{"formula": "NpPd₂Si₂", "sg": "I4/mmm, No. 139", "case": "Ge_Si defect, sublattice concentration 1/10", "xc": "LDA", "remark": "not the ground state", "N(E) within ~0.4 eV of EF [states/eV per atom]": 1.770, "spin polarization around the Fermi energy [%]": 63.13, "net μ_spin per cell [μB]": 18.53, "maximum site-projected spin moment [μB]": 3.414}
{"formula": "CrRh₂Sb", "sg": "I4/mmm, No. 139", "case": "Mn_Cr defect, sublattice concentration 1/8", "xc": "r²SCAN", "lattice parameter a [Å]": 4.109, "unit cell dimension c [Å]": 7.230, "average nearest-neighbor distance at the 12-coordinate dopant site [Å]": 2.795, "volume change per atom [%]": 0.107}
{"formula": "Hf8Si", "sg": "I4/mmm", "xc": "optB86b-vdW", "N(E) within ~0.4 eV of EF [states/eV per atom]": 1.016}
{"formula": "Zr₆FeBi₂", "sg": "P31m, No. 157", "case": "V_Zr⁰ defect (14-fold site), supercell size: 27 atoms, reference: pure elements", "xc": "PET-MAD-S 1.6 (machine-learned potential)", "E_form [eV]": 2.87}